With PBEsol, we obtain for Mo2NiRu3 (#187) a lattice parameter a of 2.722 angstrom, a c-axis lattice parameter of 12.73 angstrom, a mass per unit volume of 11.26 g/cm^3, a ⟨d_NN⟩ of 2.615 angstrom and a minimum distance between any two atoms of 2.562 angstrom. With r2SCAN, we obtain for substitutional Li on the Zn site (site 2 of 4) in BeSe3Te2Zn4 (#44) (substitution level 1/12) a lattice parameter a of 3.961 angstrom, a b-axis lattice constant of 4.097 angstrom, a c-axis lattice parameter of 29.26 angstrom, an average nearest-neighbor distance at the 4-coordinate dopant site of 2.587 angstrom and a relative change in volume per atom of -0.267 %.